DFT results

At the DFT-HSE06 level, a Li interstitial defect complexed with C substituting for O in beta-Ga2O3 (most favourable atomic arrangement for each defect charge) (remark: not checked against measurements) shows a lowest principal value of the defect elastic dipole, q = +1, Fermi energy at the valence-band maximum (expansion positive) of -3.3 eV, an intermediate principal value of the force dipole tensor (elastic dipole, positive for dilation of the crystal) in the +1 charge state, EF at the valence band top of 14.3 eV and a maximum principal elastic dipole, charge +1, EF − E_VBM = 0 (positive for expansion) of 20.0 eV.

At the DD-PBE0 on HSE06 geometries level, Mn substituting for Ga in InGaZnO4 (P2/m, monoclinic) (Ga and Zn ordered in rows, charge +2, spin 1, about Cs symmetry, nucleus: In with 6 O at 2.13 to 2.28 Å, 3.61 Å from the atom with the most spin, mean of 2 alike) (remark: the isotropic part lacks core polarization) shows a ¹¹⁵In isotropic hyperfine constant of 5.31 MHz and an axial hyperfine parameter b for indium-115 (with A∥ = a + 2b) of 1.28 MHz.